Computed values

As_Si in NbSi$_2$(10-12) (Si-terminated, top-plane site) | RPBE on rescaled rev-vdW-DF2 geometries (remark: the same calculation in rev-vdW-DF2 missed its lab check on pure metals) | energy change on replacing one silicon atom with arsenic drawn from gaseous AsH$_3$ less 3/2 H$_2$, the removed atom going to solid silicon: -1.19 eV | seg. energy (ref. like site at depth 4.1 Å, negative favors this site): -1.18 eV
F in place of one Si atom 4.5 Å below the Si-terminated CoSi2(111) surface, F relaxes off the site | r2SCAN+rVV10 on rescaled rev-vdW-DF2 geometries (remark: the same calculation in rev-vdW-DF2 missed its lab check on pure metals; the thin clean slab is slightly more stable with its upper planes slid) | reaction energy for substituting F for Si, consuming HF(g) and yielding ½ H$_2$(g) and Si(s): 2.94 eV | seg. energy (ref. like site at depth 6.1 Å, negative favors this site): -0.19 eV
one hydrogen atom incorporated on the molybdenum sublattice of tetragonal MoSi$_2$ at 5.0 Å below the silicon-terminated (112) face, H sits at the side of the vacancy, whose formation is included | BEEF-vdW on rescaled rev-vdW-DF2 geometries (remark: the same calculation in rev-vdW-DF2 missed its lab check on pure metals) | substitution energy (H taken from gaseous ½ H2, Mo returned to solid Mo): 4.24 eV
single W_Al defect in the first atomic layer of RuAl(110) (Al/Ru termination) | BEEF-vdW on rescaled rev-vdW-DF2 geometries (remark: the same calculation in rev-vdW-DF2 missed its lab check on pure metals) | substitution energy E$_{sub}$ (W on the Al site, elemental solid reference states): 1.08 eV | seg. energy (ref. like site at depth 4.2 Å, negative favors this site): 0.69 eV
zinc replacing one host atom in the outermost plane of the rhodium (111) surface | BEEF-vdW on rescaled rev-vdW-DF2 geometries (remark: the same calculation in rev-vdW-DF2 missed its lab check on pure metals) | substitution energy E$_{sub}$ (Zn on the Rh site, elemental solid reference states): -1.01 eV | seg. energy (ref. like site at depth 4.3 Å, negative favors this site): -0.68 eV
single platinum atom substituted into the ruthenium lattice 4.6 Å beneath the (10-10) face | BEEF-vdW on rescaled rev-vdW-DF2 geometries (remark: the same calculation in rev-vdW-DF2 missed its lab check on pure metals) | substitution energy E$_{sub}$ (Pt on the Ru site, elemental solid reference states): -0.02 eV
one Br solute atom at a substitutional site 4.0 Å under the FM Ni(111) surface | r2SCAN+rVV10 on rescaled rev-vdW-DF2 geometries (remark: the same calculation in rev-vdW-DF2 missed its lab check on pure metals) | formation energy of substitutional Br on the Ni site, with μ_Br from gas-phase HBr − ½ H$_2$ and μ_Ni from ferromagnetic bulk Ni: 3.12 eV
Br_Ir defect 3.5 Å beneath the Si-terminated (011) surface of IrSi, axes b < a < c | r2SCAN+rVV10 on rescaled rev-vdW-DF2 geometries (remark: the same calculation in rev-vdW-DF2 missed its lab check on pure metals; a whole plane shifted sideways, so it may depend on the slab's size; metastable, as a structure with a displaced host atom lies lower) | reaction energy for substituting Br for Ir, consuming HBr(g) and yielding ½ H$_2$(g) and Ir(s): 4.45 eV
I incorporated at one Si lattice site in the surface plane of CoSi(100) with mixed Co–Si termination, I relaxes off the site | rev-vdW-DF2 (remark: this method missed its lab check on pure metals; the clean slab may be magnetic) | reaction energy for substituting I for Si, consuming HI(g) and yielding ½ H$_2$(g) and Si(s): -0.41 eV
Ta_Zr defect 1.1 Å beneath the Si-terminated (021) surface of ZrSi$_2$, axes c < a < b | BEEF-vdW on rescaled rev-vdW-DF2 geometries (remark: the same calculation in rev-vdW-DF2 missed its lab check on pure metals) | substitution energy E$_{sub}$ (Ta on the Zr site, elemental solid reference states): 0.89 eV | seg. energy (ref. like site at depth 4.6 Å, negative favors this site): -0.12 eV
S filling a single Ni vacancy 4.4 Å beneath the δ-Ni$_2$Si(100) surface with Ni termination, axes b < a < c | r2SCAN+rVV10 on rescaled rev-vdW-DF2 geometries (remark: the same calculation in rev-vdW-DF2 missed its lab check on pure metals; the clean slab may be magnetic) | S-for-Ni replacement energy (reservoirs: gaseous H$_2$S minus H$_2$, ferromagnetic bulk Ni): 3.26 eV
Si in place of one Ti atom 4.6 Å below the Si/Ti-terminated C54-TiSi2(131) surface, axes a < b < c | BEEF-vdW on rescaled rev-vdW-DF2 geometries (remark: the same calculation in rev-vdW-DF2 missed its lab check on pure metals) | substitution energy E$_{sub}$ (Si on the Ti site, elemental solid reference states): 3.85 eV
Cu in place of one Si atom in the top plane of the Ni/Si-terminated NiSi(010) surface, axes b < a < c | BEEF-vdW on rescaled rev-vdW-DF2 geometries (remark: the same calculation in rev-vdW-DF2 missed its lab check on pure metals) | substitution energy E$_{sub}$ (Cu on the Si site, elemental solid reference states): 0.69 eV | seg. energy (ref. like site at depth 5.0 Å, negative favors this site): -0.48 eV
substitutional Ag at a lattice site 2.2 Å below the stepped Ir(211) surface | rev-vdW-DF2 (remark: this method missed its lab check on pure metals) | substitution energy E$_{sub}$ (Ag on the Ir site, elemental solid reference states): 1.22 eV | seg. energy (ref. like site at depth 4.6 Å, negative favors this site): -0.33 eV
substitutional As at the Ru site 0.2 Å below the Ru/Si-terminated (110) surface of CsCl-type RuSi, As relaxes off the site | RPBE on rescaled rev-vdW-DF2 geometries (remark: the same calculation in rev-vdW-DF2 missed its lab check on pure metals; metastable, as the impurity lies lower away from the site) | energy change on replacing one ruthenium atom with arsenic drawn from gaseous AsH$_3$ less 3/2 H$_2$, the removed atom going to solid ruthenium: 0.98 eV | seg. energy (ref. like site at depth 4.2 Å, negative favors this site): -2.97 eV
nickel replacing one host atom in the outermost plane of the tungsten (110) surface | RPBE on rescaled rev-vdW-DF2 geometries (remark: the same calculation in rev-vdW-DF2 missed its lab check on pure metals) | substitutional formation energy referenced to ferromagnetic solid Ni and to solid W: 0.05 eV | seg. energy (ref. like site at depth 4.4 Å, negative favors this site): -1.00 eV
tantalum replacing one host atom in the outermost plane of the molybdenum (100) surface | rev-vdW-DF2 (remark: this method missed its lab check on pure metals) | substitution energy E$_{sub}$ (Ta on the Mo site, elemental solid reference states): -0.33 eV | seg. energy (ref. like site at depth 4.6 Å, negative favors this site): -0.01 eV
Mg_Si in TaSi$_2$(10-12) (Si-terminated, top-plane site) | r2SCAN+rVV10 on rescaled rev-vdW-DF2 geometries (remark: the same calculation in rev-vdW-DF2 missed its lab check on pure metals) | substitution energy E$_{sub}$ (Mg on the Si site, elemental solid reference states): 1.12 eV | seg. energy (ref. like site at depth 4.2 Å, negative favors this site): -0.48 eV
substitutional Ru on the Ta site in amorphous Ni$_{50}$Ta$_{50}$, mean over sites | RPBE on r2SCAN geometries (remark: not checked against measurements; a learned potential made the glass; only 2 sites gave a value) | E$_f$ of the substitutional defect relative to bulk Ru and bulk Ta: -0.51 eV
Cu in place of one Rh atom 0.8 Å below the Si-terminated MnP-type RhSi(011) surface, axes b < a < c | RPBE on rescaled rev-vdW-DF2 geometries (remark: the same calculation in rev-vdW-DF2 missed its lab check on pure metals) | substitution energy E$_{sub}$ (Cu on the Rh site, elemental solid reference states): 1.22 eV | seg. energy (ref. like site at depth 3.3 Å, negative favors this site): -0.25 eV
substitutional Mg on the Ta site in amorphous Ta$_4$N$_5$, mean over sites | PBEsol on r2SCAN geometries (remark: not checked against measurements; a learned potential made the glass) | E$_f$ of the substitutional defect relative to bulk Mg and bulk Ta: 0.47 eV
single magnesium atom substituted into the copper lattice 3.7 Å beneath the (110) face | RPBE on rescaled rev-vdW-DF2 geometries (remark: the same calculation in rev-vdW-DF2 missed its lab check on pure metals) | substitution energy E$_{sub}$ (Mg on the Cu site, elemental solid reference states): -0.09 eV
B in place of one W atom 5.1 Å below the Si-terminated tetragonal WSi2(112) surface, B relaxes off the site | BEEF-vdW on rescaled rev-vdW-DF2 geometries (remark: the same calculation in rev-vdW-DF2 missed its lab check on pure metals) | energy change on replacing one tungsten atom with boron drawn from gaseous BH$_3$ less 3/2 H$_2$, the removed atom going to solid tungsten: 3.71 eV
substitutional Ga on the Ta site in amorphous Ta$_2$N, mean over sites | PBEsol on r2SCAN geometries (remark: not checked against measurements; a learned potential made the glass) | E$_f$ of the substitutional defect relative to bulk Ga and bulk Ta: 1.58 eV